reaction of aqueous Cu(C₂H₄NO₂)(H₂O) with C₂H₄NO₂⁻ to form Cu(C₂H₄NO₂)₂⁻ and H₂O, ligand, in any protonation state: glycinate by ωB97M-V/SMD//B3LYP-D4 with no outer waters (remark: this method missed its lab check; the method's mean absolute error on like measurements is 8.1 log units) => log10 of the stability constant at 25 °C 6.4, standard-state reaction Gibbs free energy (25 °C) -36.8 kJ mol⁻¹
step in which adsorbed Ti(CH₃)(NH)Cl₃ and adsorbed H react to give adsorbed Ti(NH)Cl₃ and adsorbed CH₄ on N/Ti-terminated TiN(100) by r2SCAN+rVV10//rev-vdW-DF2 (remark: this method puts whole depositions too far uphill) => ΔEr (each adsorbed species calculated separately) -1.34 eV
gas-phase dissociative ionization e⁻ + TeMe(CF3) → TeMe⁺ + CF3 + 2 e⁻ by PBE0-D3(BJ)//ωB97X-D3(BJ) (remark: not checked against measurements) => thermodynamic threshold energy at 0 K 10.47 eV
In-substituted wurtzite AlN (16.7% of all cation sites) with substitution limited to every second c-plane cation layer, relaxed lattice, Al₄₀In₈N₄₈ simulation cell by HSE06 (remark: this method missed its lab check) => calculated band-gap energy (counting any defect levels) 4.05 eV